crystal, symmetry, functional, remark, E_f [eV atom⁻¹]
defect chalcopyrite Ga2ZnTe4, -, PET-OMAD-S (machine-learned potential), -, -0.33
Ta2Re2S7Se, P3m1, HSE06+D3(BJ), doubtful, -0.83